First-principles data

Task: estimate the r2SCAN+rVV10 result for one Kr atom on free-standing monolayer h-BN with a triangular nine-atom hole (six B and three N) whose 9 rim atoms each carry one H (at the transition state for passing through).
Answer: distance from the sheet's mid-plane 0.01 Å, lateral distance from the defect's centre 0.42 Å, Bader charge of Kr 0.01 e, shortest distance from the guest Kr to the sheet's H 2.39 Å, widening of the opening (mean in-plane move of the nearest atoms away from the guest) 0.10 Å and largest displacement of an atom of the sheet 0.42 Å

Q: What does LAK with a full core hole on r2SCAN geometries give for an O atom (neighbours Zn at 1.93 Å (which has 4 O), Zn at 2.05 Å (4 O), In at 2.18 Å (6 O), In at 2.39 Å (6 O); 2.59 Å from the defect) at an O vacancy (charge 0; the missing O was bonded to 1 In, 1 Ga and 2 Zn; nearest metals Ga at 1.5 Å, Zn at 1.8 Å, In at 2.3 Å, Zn at 2.6 Å and Ga at 3.4 Å) in amorphous InGaZnO4 quenched at 270 K/ps (broadening of 1 eV, energy axis shifted so the ZnO peak matches experiment) (remark: not checked against measurements; a learned potential made the glass; the structure isn't a minimum in HSE06; includes a lasting rearrangement of the glass)?
A: The peak cross-section of the O K-edge absorption (1st of 3 peaks) is 0.92 Mb, the peak cross-section of the O K-edge absorption (2nd of 3 peaks) is 0.69 Mb and the peak cross-section of the O K-edge absorption (3rd of 3 peaks) is 0.57 Mb.

Task: estimate the PBEsol result for wurtzite GaN with substitutional Zn on 6.25% of cations, charge-compensated by N vacancies on 2.08% of the N sublattice (cell and ions relaxed to zero stress, single Ga45Zn3N47 SQS cell) (remark: not checked against measurements).
Answer: electromechanical coupling kt² 1.7 %

Q: What does PBEsol give for randomly placed Mo atoms on Si sites in MoSi2 (I4/mmm) (3.2 per 100 lattice sites, or 5% of the Si sites) (remark: run without spin, though such a defect may be magnetic)?
A: The density of states at the Fermi level is 0.24 states/(eV atom).

Task: estimate the r2SCAN on r2SCAN+rVV10 geometries result for a free-standing (001) film of 6 cation layers cut from polar orthorhombic (Pca21) HfO2 (polar axis c, with 1 × (O replaced by N on the positive face and H⁺ added on the negative face) per 26 Å² cell) (remark: not checked against measurements; rough, as the bare film leaves this phase).
Answer: energy change from the bare film (per pair of charges put on the faces, taking up NH3 and giving off H2O, negative if favorable) 3.154 eV

Task: estimate the HSE06-D3(BJ)//r2SCAN+rVV10 result for the reaction O-H* + (O)2Sn(NMe2)2* → (O)3Sn(NMe2)* + HNMe2 (later ligand exchange; following O-H* + Sn(NMe2)4 → O-Sn(NMe2)3* + HNMe2 and then O-H* + O-Sn(NMe2)3* → (O)2Sn(NMe2)2* + HNMe2; the grafted Sn is bonded to two O of the surface) on hydroxylated (110) face of rutile SnO2 with 4.7 terminal OH and 4.7 bridging OH per nm² (in-plane supercell area 1.29 nm²) (remark: not checked against measurements; charge probably enters the slab's conduction band, so it's sensitive to the k-mesh and method; sensitive to the slab's thickness; the proton has already passed before the step; the starting fragment isn't quite the equation's).
Answer: reaction energy (to the adsorbed products, before desorption) 1.44 eV and desorption energy of the gaseous product 0.52 eV

Task: estimate the RPBE//r2SCAN+rVV10 result for the reaction Zn(THF)* + 2 Cl* → Zn vacancy + ZnCl2(THF)(g) at a top Zn atom (originally bonded to 4 Cl) on (100)-oriented δ-ZnCl2 surface (1.82 nm² slab cell) (remark: not checked against measurements).
Answer: desorption energy of the etch product 0.63 eV

Q: What does r2SCAN+rVV10//rev-vdW-DF2 give for the reaction Ru(EtCp)(dmpd)* + O* → Ru(CH3C(CH)CHC(CH2)CH3)(EtCp)* + OH* on Ru(0001) precovered with 7.5 O per nm² (1.59 nm² cell, dmpd: 2,4-dimethylpentadienyl) (remark: the same calculation in rev-vdW-DF2 missed its lab check on clean surfaces' barriers)?
A: The activation barrier from the separately adsorbed reactants is 0.77 eV.

Task: estimate the DD-RSH-CAM result for a Sr-on-Y substitution (Sr_{Y}) in cubic yttria (Wyckoff 8a site, 6-fold coordinated by O, mean neighbour distance 2.28 Å) (remark: a lower state may be missing; the carriers may be the host's own; a charge may not be stable; a further charge may be stable; this method missed its lab check).
Answer: highest stable charge 1 e

Task: estimate the RPBE on rescaled rev-vdW-DF2 geometries result for one Br atom filling a monovacancy 4.4 Å beneath the Mo(110) surface (remark: the same calculation in rev-vdW-DF2 missed its lab check on pure metals).
Answer: substitution energy (Br taken from gaseous HBr minus ½ H2, Mo returned to solid Mo) 4.09 eV

Task: estimate the ωB97X-D3(BJ) result for gaseous CoFCl⁺ (quintet, cation of: chlorofluorocobalt).
Answer: zero-point energy 0.088 eV

Task: estimate the LAK on r2SCAN geometries result for an In atom (bonded to 6 O; 3.82 Å from the defect) at an O vacancy (charge +2; the missing O was bonded to 3 In and 2 Zn; nearest metals Zn at 2.2 Å, In at 2.4 Å, In at 2.4 Å, Zn at 2.4 Å and In at 2.6 Å) in amorphous indium-zinc oxide (1:2 In:Zn) (remark: such values missed their lab check, which had only other elements; a learned potential made the glass).
Answer: quadrupole coupling C_Q of ¹¹⁵In 55 MHz

Q: What does ωB97M-V//ωB97X-D3(BJ) give for the gas-phase dissociation Sn(OH)(Me-amd) → Sn(OH) + Me-amd (Me-amd: N,N'-dimethylacetamidinato) (remark: not checked against measurements)?
A: The bond dissociation energy at 0 K is 3.48 eV.

Task: estimate the ωB97X-D3(BJ) result for gaseous Se(NH2) (name: amidoselenium).
Answer: Hirshfeld charge on the Se atom -0.05 e, Hirshfeld charge on the amido ligand 0.05 e, Hirshfeld spin population on the Se atom 0.74 and Hirshfeld spin population on the amido ligand 0.26

Q: What does transition-state theory on rev-vdW-DF2//r2SCAN+rVV10 give for PCl3 adsorbed on amorphous Si2N2O substrate exposing 1.7 NH2, 3.4 OH and 3.4 NH sites per square nanometer (in-plane cell area 1.18 nm²) (remark: not checked against measurements; one patch of a glass that a learned potential made; the slab has a lower form)?
A: The Arrhenius activation energy of molecular desorption (250 °C) is 0.40 eV, the log10 of the rate constant of molecular desorption in s⁻¹ (150 °C) is 11.4, the log10 of the rate constant of molecular desorption in s⁻¹ (250 °C) is 12.3 and the log10 of the rate constant of molecular desorption in s⁻¹ (350 °C) is 12.9.

Task: estimate the scalar-relativistic r2SCAN result for the isolated neutral Cl–Cr diatomic system (lowest potential curve found, separated-atom asymptote set to zero) (remark: not checked against measurements).
Answer: interaction energy (0.2 Å apart) 7853.4 eV, interaction energy (0.25 Å apart) 5006.4 eV, interaction energy (0.3 Å apart) 3283.2 eV, interaction energy (0.35 Å apart) 2239.1 eV, interaction energy (0.4 Å apart) 1575.4 eV and interaction energy (0.45 Å apart) 1137.1 eV

Q: What does r2SCAN ΔSCF on r2SCAN+rVV10 geometries give for a surface Ni atom (bonded to 6 Al and 4 Ni, and to Cl of the adsorbate; 0.2 Å below the adsorbate-free surface's top heavy atom; one of 2 alike) beside reacted GeCl4 (split into Cl3Ge (on Al and Ni) and Cl (on Al and Ni)) on bare NiAl (110) substrate (surface concentration Γ = 1.08 nm⁻²) (remark: its lab check passed, but had no case like this; other products may be lower)?
A: The core-level Ni 2p3/2 binding energy (from the Fermi level, calibrated to one measured line) is 852.45 eV, the core-level Ni 2p3/2 binding-energy shift (relative to the substrate's own line) is -0.42 eV, the initial-state part of the Ni 2p3/2 shift (relative to the substrate's own line) is -0.37 eV and the final-state (screening) part of the Ni 2p3/2 shift (relative to the substrate's own line) is -0.05 eV.

Task: estimate the r2SCAN+rVV10//rev-vdW-DF2 result for COOH* dissociation to COH* + O* at the (111) surface of copper (remark: the same calculation in rev-vdW-DF2 missed its lab check; probably too high; only an estimate, as no saddle converged).
Answer: activation barrier from the adsorbed reactant 2.08 eV

Task: estimate the PBEsol + a Boltzmann-Landauer line model result for a polycrystalline fcc Rh interconnect line with a 1 nm nonconducting liner (trench twice as deep as wide, 295 K, diffuse walls, grain length a third of the conductor's width) (remark: not checked against measurements; some of the line model's inputs missed their lab checks).
Answer: resistance per length (12 nm wide trench) 829 Ω/μm

Q: What does ωB97M-V//ωB97X-D3(BJ) give for I⁻ formation from gas-phase SiOI⁻ by neutral loss of SiO (remark: not checked against measurements)?
A: The dissociation energy at 0 K is 0.85 eV.

Q: What does RPBE//rev-vdW-DF2 give for the reaction Ir(CH2CHCCH2)* → Ir* + CH2CHCCH2* on Ir(211) (remark: the saddle is mainly another motion than the bond's breaking)?
A: The activation barrier from the adsorbed reactant is 1.07 eV.

Task: estimate the PBE0-D3(BJ) on r2SCAN+rVV10 geometries result for the reaction Si-O + HF → Si-F + H-O of one molecule with one Si-O bond in amorphous organosilicate dielectric (SiCOH) containing one -CH3 group per silicon atom (simulated as Si22C22O33H66) (reaction at the bond whose TS lies lowest of those examined) (remark: barely checked against measurements; the glass is a bond-switching model; probably about 0.2 eV too low, to judge by coupled cluster on molecules; a higher saddle may lie on the way).
Answer: activation barrier (from the molecule's lowest state beside the bond) 1.18 eV

Q: What does r2SCAN+rVV10 give for layered hexagonal (held flat) Al0.75Sc0.25N with B on 8.33% of the cation sites (clamped to the wurtzite phase's (0001) plane at -3% biaxial strain, one quasi-random Al32Sc12B4N48 cell) (remark: not checked against measurements)?
A: The lattice constant a is 3.110 Å and the lattice constant c is 4.781 Å.

Task: estimate the ωB97X-D3(BJ) result for an intermediate of the gas-phase ligand exchange HfF4 + AlH(CH3)2 → HfHF3 + Al(CH3)2F (singlet, with both the old and the new bonds).
Answer: entropy at 298 K and 1 bar relative to the separated reactants -161.4 J/(mol K), Hf-Al distance (additional bond between the two reactants) 3.02 Å, Hf-Al Mayer bond order (additional bond between the two reactants) 0.17 and total Hirshfeld charge on the first reactant's atoms -0.05 e